DFT results

We ran PBEsol on AlB2-type HfB2 in No. 191 (at p = 10 GPa) and found that its DOS near EF (about ±0.2 eV) is 0.096 states/eV per atom, its unscreened plasma energy averaged over polarisation directions is 4.828 eV, its in-plane Drude plasma frequency is 4.920 eV, its ωp ∥ c is 4.637 eV, its mean ρ0 × λ over crystal directions is 21.26 10⁻¹⁶ Ω m² and its in-plane ρλ product is 20.44 10⁻¹⁶ Ω m².
We ran r2SCAN+SOC on ZrTaNb2N4 in No. 99 and found that its DOS near EF (about ±0.2 eV) is 0.404 states/eV per atom.
When alpha-Sn in Fd-3m (+1.5% biaxial strain in the (001) plane) is calculated with r2SCAN, the DOS near EF (about ±0.2 eV) is 0.037 states/eV per atom, the E_strain is 3.290 meV per atom and the mean biaxial stress (tension positive) is 0.966 GPa.
We ran r2SCAN on AlB2-type TaB2 and found that its DOS near EF (about ±0.2 eV) is 0.320 states/eV per atom, its average electron speed at the Fermi level is 9.093 10⁵ m/s, its unscreened plasma energy averaged over polarisation directions is 9.378 eV, its in-plane Drude plasma frequency is 9.222 eV, its ωp ∥ c is 9.682 eV and its mean ρ0 × λ over crystal directions is 5.676 10⁻¹⁶ Ω m².
Experiment gives Al (Fm-3m) a shear modulus of 26 GPa (fcc), a Young's modulus of 70 GPa (bulk), a C11 of 108.2 GPa (fcc) and a C12 of 61.3 GPa (cubic, single crystal, 298 K). We ran LDA on Al in No. 225 and found that its DOS near EF (about ±0.2 eV) is 0.386 states/eV per atom, its average electron speed at the Fermi level is 15.04 10⁵ m/s, its isotropic shear modulus μ (Hill approximation) is 34.16 GPa, its VRH-averaged elastic modulus E is 90.32 GPa, its elastic constant C11 is 124.1 GPa and its elastic constant C12 is 64.91 GPa.
We ran SCAN on tetragonal LaC2 in No. 139 and found that its DOS near EF (about ±0.2 eV) is 0.322 states/eV per atom and its average electron speed at the Fermi level is 7.605 10⁵ m/s.
When MgCu2Ge in No. 225 (constrained to the LiCu2Ge lattice) is calculated with MS2, the DOS near EF (about ±0.2 eV) is 0.191 states/eV per atom and the average electron speed at the Fermi level is 7.824 10⁵ m/s.
We ran optB86b-vdW on Nb2TaC3 in No. 164 and found that its DOS near EF (about ±0.2 eV) is 0.326 states/eV per atom.
When VSi3 in No. 139 is calculated with WC, the DOS near EF (about ±0.2 eV) is 0.760 states/eV per atom.
When Ta2B in No. 164 (constrained to the Ta2C lattice) is calculated with LDA, the DOS near EF (about ±0.2 eV) is 0.617 states/eV per atom and the average electron speed at the Fermi level is 4.356 10⁵ m/s.
We ran PBEsol on Hf2TiC2N in No. 164 and found that its DOS near EF (about ±0.2 eV) is 0.181 states/eV per atom, its isotropic shear modulus μ (Hill approximation) is 200.2 GPa, its VRH-averaged elastic modulus E is 477.9 GPa, its elastic constant C11 is 522.6 GPa, its elastic constant C12 is 129.4 GPa and its elastic constant C13 is 130.9 GPa.
When gamma-TiAl in P4/mmm (-2.4% uniaxial strain along [110], other dimensions held) is calculated with LDA, the DOS near EF (about ±0.2 eV) is 0.896 states/eV per atom, the average electron speed at the Fermi level is 3.758 10⁵ m/s, the unscreened plasma energy averaged over polarisation directions is 5.168 eV, the mean ρ0 × λ over crystal directions is 8.099 10⁻¹⁶ Ω m², the E_strain is 4.824 meV per atom and the axial stress under uniaxial loading (tensile positive) is -4.222 GPa.
When GeP3 in No. 166 is calculated with WC, the DOS near EF (about ±0.2 eV) is 0.217 states/eV per atom.
We ran vdW-DF-C09 on V3Co in No. 223 (constrained to the V3Rh lattice) and found that its DOS near EF (about ±0.2 eV) is 0.842 states/eV per atom and its maximum local spin moment is 0.000 μ_B.
We ran r2SCAN on AlB2-type ScB2 (at p = 3 GPa) and found that its DOS near EF (about ±0.2 eV) is 0.278 states/eV per atom, its average electron speed at the Fermi level is 6.351 10⁵ m/s, its unscreened plasma energy averaged over polarisation directions is 5.634 eV, its in-plane Drude plasma frequency is 5.765 eV, its ωp ∥ c is 5.363 eV and its mean ρ0 × λ over crystal directions is 10.43 10⁻¹⁶ Ω m².
We ran r2SCAN on LiPtAl2 in No. 225 (constrained to the LiPtGa2 lattice) and found that its DOS near EF (about ±0.2 eV) is 0.230 states/eV per atom and its average electron speed at the Fermi level is 10.50 10⁵ m/s.